Simulation summary

The band of the rock of CH3 bonded to C (mixed with the C-C stretch of CH3 bonded to C; the higher in wavenumber of 2 such; one mode per cell) at the reacting site after the step Si-H* + Hf(NEtMe)4 → Si-NEtMe* + HfH(NEtMe)3 on H-terminated Si(100)-(2×1) (one H per dimer atom) (cell area 1.2 nm²) was studied in r²SCAN+rVV10 (remark: the product may have lower forms), where its vibrational frequency in the harmonic approximation equals 1076 cm-1. The band of the torsion of CH3 bonded to N (mixed with the skeletal bend at Si bonded to two C, N and O; skeletal bend at Si bonded to four O; 2 modes per cell) at the reacting site after the step O-H* + SiMe3(NMe2) → O-SiMe2(NMe2)* + CH4 on amorphous SiO2 with 4.1 OH per nm² (1.5 nm² cell) was studied in PBEsol (remark: such values missed their lab check in r2SCAN+rVV10; one small patch, and a learned potential made the glass; the product may have lower forms; less sure, as it couples to atoms that were held), where its intensity-weighted mean harmonic frequency equals 256 cm-1.